CsCl-type RhBe: theory against experiment

### Density
| source | value | notes |
|---|---|---|
| DFT (PBEsol) | 8.902 g/cm³ | calculated |
| DFT (r2SCAN) | 8.8 g/cm³ | calculated |
| DFT (PBE) | 8.65 g/cm³ | calculated |
| lab | 9.036 g/cm³ | X-ray density |

### Lattice constant a
| source | value | notes |
|---|---|---|
| DFT (PBEsol) | 2.754 Å | calculated |
| lab | 2.739 Å | CsCl type, X-ray diffraction |
| lab | 2.74 Å | B2 |